MoC in P-6m2, V on Mo's site, rich limits set by the pure elements or spontaneous vacancies, ignoring other compounds | r²SCAN (remark: not checked against measurements) | V impurity formation energy in the Mo-rich limit, referenced to bulk V: 0.04 eV | V impurity formation energy in the C-rich limit, referenced to bulk V: -0.39 eV
NbB$_2$ in P6/mmm, no. 191, Ge interstitial | r²SCAN (remark: not checked against measurements; the ideal crystal is unstable in this method; it pushes an atom of B off its site) | dissolution energy of Ge, referenced to bulk Ge: 9.38 eV
V2N in P-31m, interstitial O, most stable site, O next to 6 V and 2 N, O taken from H2O with release of H2 | r²SCAN (remark: not checked against measurements) | E$_{sol}$ (no ZPE): 0.10 eV | ZPE-corrected solution energy: -0.10 eV
Ta4N5 in I4/m, Na on Ta's site | optB86b-vdW on r2SCAN geometries (remark: not checked against measurements) | Na impurity formation energy, referenced to bulk Na and bulk Ta: 2.01 eV
MoSi$_2$ in I4/mmm, no. 139, F bound to the Si vacancy, F coordination: 1 Mo + 4 Si, vacancy E$_f$ included, F ref.: HF with H$_2$ evolved, Si ref.: pure element | RPBE on rescaled r2SCAN geometries (remark: not checked against measurements; vacancy energies converge slowly with the cell's size in this crystal) | E$_{sol}$ (no ZPE): 3.55 eV | zero-point-corrected dissolution energy (zero-point term from r²SCAN): 3.48 eV
Mo$_3$Si in Pm$\bar{3}$n, no. 223, Y at the Mo position, Δμ$_i$ ≤ 0 and vacancy E$_f$ ≥ 0 as the only bounds on the rich limits, no limits from other compounds | PBEsol on r2SCAN geometries (remark: not checked against measurements) | Y impurity formation energy in the Mo-rich limit, referenced to bulk Y: 1.59 eV | Y impurity formation energy in the Si-rich limit, referenced to bulk Y: 1.10 eV
OsAl in Pm$\bar{3}$m, no. 221, P bound to the Al vacancy, P coordinated by 8 Os and 6 Al, vacancy formation energy included, P referenced to P2 gas and removed Al to elemental Al | r²SCAN (remark: not checked against measurements) | E$_{sol}$ (no ZPE): -0.59 eV | ZPE-corrected solution energy: -0.56 eV
Ni$_2$Si in Pnma, no. 62, Al at the Ni position, lowest-energy inequivalent site, rich limits bounded by the elemental phases or spontaneous vacancy formation, competing compounds not considered | r²SCAN (remark: not checked against measurements) | Al impurity formation energy in the Ni-rich limit, referenced to bulk Al: 0.75 eV | Al impurity formation energy in the Si-rich limit, referenced to bulk Al: -0.04 eV
PtAl$_2$ in Fm$\bar{3}$m, no. 225, Mg at the Pt position, Δμ$_i$ ≤ 0 and vacancy E$_f$ ≥ 0 as the only bounds on the rich limits, no limits from other compounds | r²SCAN (remark: not checked against measurements) | Mg impurity formation energy in the Pt-rich limit, referenced to bulk Mg: 4.19 eV | Mg impurity formation energy in the Al-rich limit, referenced to bulk Mg: 1.29 eV
amorphous La$_2$Hf$_2$O$_7$ with one added Co atom, charge state 0, averaged over the lowest-energy site in each cell | r²SCAN (remark: not checked against measurements; a learned potential made the glass; the glass settled further in some cells) | E$_{sol}$ (ref. bulk Co): 2.26 eV | E$_{sol}$ (ref. free Co atom): -2.36 eV
SiO$_2$ glass of ordinary density modelled by the bond-switching method, one NO molecule, at the minimum-energy site of one simulation cell, centre 2.8 Å from the closest atom of the guest-free glass, closest contact N···O = 2.82 Å | r2SCAN on r2SCAN+rVV10 geometries (remark: not checked against measurements; the glass is a bond-switching model; the search can miss sites where the gas takes an electron or reacts) | solution energy (relative to the free gas, negative if bound): -0.12 eV
ZrC in Fm$\bar{3}$m, no. 225, Bi at the C position, Δμ$_i$ ≤ 0 and vacancy E$_f$ ≥ 0 as the only bounds on the rich limits, no limits from other compounds | RPBE on r2SCAN geometries (remark: not checked against measurements) | Bi impurity formation energy in the Zr-rich limit, referenced to bulk Bi: 5.84 eV | Bi impurity formation energy in the C-rich limit, referenced to bulk Bi: 6.72 eV
amorphous HfO$_2$ with one added Pt atom, charge state 0, averaged over the lowest-energy site in each cell | HSE06 on r2SCAN geometries (remark: not checked against measurements; a learned potential made the glass; the glass settled further in some cells) | E$_{sol}$ (ref. free Pt atom): -2.75 eV
an extra Y atom in amorphous Ti42Si8N50, relaxed from the largest voids, mean over sites | RPBE on r2SCAN geometries (remark: not checked against measurements; a learned potential made the glass; the glass settled further at some sites) | E$_{sol}$ (ref. bulk Y): -1.23 eV
TaSi$_2$ in P6$_2$22, no. 180, Pd at the Ta position, Δμ$_i$ ≤ 0 and vacancy E$_f$ ≥ 0 as the only bounds on the rich limits, no limits from other compounds | RPBE on r2SCAN geometries (remark: not checked against measurements) | Pd impurity formation energy in the Ta-rich limit, referenced to bulk Pd: 1.83 eV | Pd impurity formation energy in the Si-rich limit, referenced to bulk Pd: 0.50 eV
amorphous In$_2$O$_3$ with one added Ag atom, charge q = +2, E$_F$ − E$_{VBM}$ = E$_g$/2, mean of the per-cell minimum-energy sites | r²SCAN (remark: not checked against measurements; a learned potential made the glass) | E$_{sol}$ (ref. bulk Ag): 0.48 eV | E$_{sol}$ (ref. free Ag atom): -2.40 eV
amorphous As2Se3, one H2 molecule, at one cell's lowest site, centred 3.09 Å from the nearest atom of the undisturbed glass, closest contact H to Se 2.98 Å | r2SCAN+rVV10 (remark: not checked against measurements; a learned potential made the glass) | solution energy (relative to the free gas, negative if bound): -0.09 eV | zero-point energy (ZPE) contribution to the energy of solution: 0.07 eV
an extra Rh atom in amorphous As2Se3, charge 0, mean over cells' lowest sites | r2SCAN+rVV10 on r2SCAN geometries (remark: not checked against measurements; a learned potential made the glass; the guest binds to a flaw of the glass in some cells) | E$_{sol}$ (ref. bulk Rh): -0.37 eV | E$_{sol}$ (ref. free Rh atom): -6.16 eV
an extra Ni atom in amorphous TiSi2O6, charge +2, Fermi level at mid-gap, mean over cells' lowest sites | r2SCAN+rVV10 on r2SCAN geometries (remark: not checked against measurements; a learned potential made the glass; the glass settled further in some cells) | E$_{sol}$ (ref. bulk Ni): 0.32 eV | E$_{sol}$ (ref. free Ni atom): -4.52 eV
single Ni interstitial in amorphous SiOₓ, x = 1.75, charge state 0, averaged over the lowest-energy site in each cell | HSE06 on r2SCAN geometries (remark: not checked against measurements; the glass is a bond-switching model) | E$_{sol}$ (ref. free Ni atom): -1.39 eV
amorphous WO3, one H2 molecule, at one cell's lowest site, centred 2.74 Å from the nearest atom of the undisturbed glass, closest contact H to O 2.68 Å | rev-vdW-DF2 on r2SCAN+rVV10 geometries (remark: not checked against measurements; a learned potential made the glass; its cells are open ones, with large voids) | solution energy (relative to the free gas, negative if bound): -0.14 eV
V$_2$AlC in P6$_3$/mmc, no. 194, O bound to the Al vacancy, O adjacent to 2 Al and 2 V, including the cost of creating the Al vacancy, relative to gas-phase O$_2$ and pure aluminum | RPBE on rescaled r2SCAN geometries (remark: not checked against measurements) | E$_{sol}$ (no ZPE): -0.35 eV | zero-point-corrected dissolution energy (zero-point term from r²SCAN): -0.31 eV
TiAl$_3$ in I4/mmm, no. 139, Nb at the Ti position | r²SCAN (remark: not checked against measurements) | Nb impurity formation energy, referenced to bulk Nb and bulk Ti: -0.18 eV
TiSi in Pnma, no. 62, Ni at the Ti position | RPBE on r2SCAN geometries (remark: not checked against measurements) | Ni impurity formation energy, referenced to bulk Ni and bulk Ti: 2.13 eV